Simulation summary

At the HSE06 level, the (11-20) surface of Sc2TeS in R3m (7.5 Å film) shows a computed band gap of 0.0 eV.

According to PBEsol, NiAuSb in F-43m has a density of states within about 0.4 eV of the Fermi level of 0.551 states/eV per atom.